crystal & method & remark & log10 of the bimolecular rate constant in cm³/(molecule·s) at 100 °C (high-pressure limit) & log10 of the bimolecular rate constant in cm³/(molecule·s) at 200 °C (high-pressure limit) & log10 of the bimolecular rate constant in cm³/(molecule·s) at 300 °C (high-pressure limit) & log10 of the bimolecular rate constant in cm³/(molecule·s) at 400 °C (high-pressure limit) \\
\hline
gas-phase abstraction from MoCl4 by CH3 to form MoCl3 and CH3Cl & transition-state theory with Eckart tunneling on PW6B95-D3(BJ)//ωB97X-D3(BJ) & not checked against measurements & -16.2 & -15.4 & -14.8 & -14.4 \\